Simulation summary

Task: estimate the QSGW result for 2H-zinc monosulfide.
Answer: theoretical E_g 4.37 eV
In experiments on it, the band gap is 3.91 eV (2H, 2 K, gap at Gamma).

Task: estimate the HSE06 hybrid DFT result for AgAuIn2Te4 (I-4).
Answer: theoretical E_g 0.48 eV